Computed values

compound & system & functional & remark & result \\
\hline
(101) surface of α-cristobalite SiO2 with a single-silanol density of 4.9 nm⁻² & surface O atom (bonded to Si, and to W of the adsorbate; 0.1 Å above the adsorbate-free surface's top heavy atom) beside the adsorbed product of the step O-H* + WF6 → O-WF5* + HF, coverage 0.61 per nm² & PBEsol ΔSCF on r2SCAN+rVV10 geometries & its lab check passed, but had no case like this; the product may have lower forms & oxygen 1s ionisation energy referred to the adsorbate-free surface's vacuum level after calibration against a single measured line 538.58 eV; O 1s relative binding energy (substrate line set to zero) 0.64 eV \\
amorphous Al2O3 with a surface OH density of 7.2 nm⁻² & surface O atom (bonded to O and 2 Al; 1.9 Å below the adsorbate-free surface's top heavy atom) beside reacted XeF2 (split into Xe (with no bond to the surface) and 2 × F (on Al)), coverage 0.90 per nm² & r2SCAN ΔSCF on r2SCAN+rVV10 geometries & its lab check passed, but had no case like this; one small patch, and a learned potential made the glass; the surface is metastable, as it has a lower form; other products may be lower; less sure, as electrons probably drifted into a level that the hole pulls down & oxygen 1s ionisation energy referred to the adsorbate-free surface's vacuum level after calibration against a single measured line 538.65 eV; O 1s relative binding energy (substrate line set to zero) 2.62 eV; relaxation contribution to the O 1s chemical shift with respect to the substrate peak 0.04 eV \\
amorphous HfO2 with a surface OH density of 6.7 nm⁻² & O atom (in ClMoO2; bonded to Mo, and to Hf of the surface) of the adsorbed product of the step O-H* + MoO2Cl2 → O-MoO2Cl* + HCl, coverage 0.84 per nm² & PBEsol ΔSCF on r2SCAN+rVV10 geometries & its lab check passed, but had no case like this; one small patch, and a learned potential made the glass; the product may have lower forms & oxygen 1s ionisation energy referred to the adsorbate-free surface's vacuum level after calibration against a single measured line 535.11 eV; O 1s relative binding energy (substrate line set to zero) 0.60 eV \\